Q: What does r2SCAN, against HSE06's band edges give for Ni on Zr's site in ZrO2 in Pca21?
A: The donor depth below E_c is 4.43 eV, the depth of the deepest nickel defect level is 1.85 eV and the defect acceptor level above the valence band edge is 1.44 eV.

Task: estimate the a hydrogen-like model (on r2SCAN's band mass) result for a Zn interstitial defect in In₃AlO₆ in No. 148 (remark: a hydrogen-like estimate).
Answer: donor depth below E_c 0.03 eV and depth of the defect's deepest level from the nearer band edge 0.12 eV

Task: estimate the a hydrogen-like model (on r2SCAN's band mass) result for interstitial Li in Mg2SnGeN4 in Pmn21 (remark: a hydrogen-like estimate).
Answer: donor depth below E_c 0.03 eV and depth of the defect's deepest level from the nearer band edge 0.03 eV

Q: What does a hydrogen-like model (on r2SCAN+rVV10's band mass) give for interstitial Ag in Bi3SbTe6 in R-3m (remark: a hydrogen-like estimate)?
A: The donor depth below E_c is 0.00 eV and the depth of the defect's deepest level from the nearer band edge is 0.00 eV.